Formula  Symmetry  Case  Functional  Remark  Result
half-Heusler ScPtSb  F-43m  O on Sb's site  r²SCAN with HSE06 band edges  -  number of unpaired spins in charge state -1 0.00; number of unpaired spins in charge state -2 1; number of unpaired spins in charge state -3 2
α-ZrW2O8  -  Cl on the O site (Cl(O)), site at 0.48 0.48 0.48, multiplicity 4, Wyckoff letter a  r²SCAN with HSE06 band edges  further charges may be stable  number of unpaired spins in charge state +1 0.00; number of unpaired spins in charge state 0 1
3R-MoS2  -  Co on the Mo site (Co(Mo))  r²SCAN+rVV10 with HSE06 band edges  -  number of unpaired spins in charge state +1 0.00; number of unpaired spins in charge state 0 3; number of unpaired spins in charge state -1 4; number of unpaired spins in charge state -2 5
La2ScAlO6  #14  La monovacancy (V(La))  r²SCAN with HSE06 band edges  further charges may be stable  number of unpaired spins in charge state +1 0.00; number of unpaired spins in charge state -2 1; number of unpaired spins in charge state -3 0.00